crystal, space group, system, functional, strain-induced change in total energy [meV/atom], ⟨σ∥⟩ (tension positive) [GPa]
AlGaNP, Pmm2, "biaxial ε∥ = -1%, (001) plane", PBE, 1.730, -1.750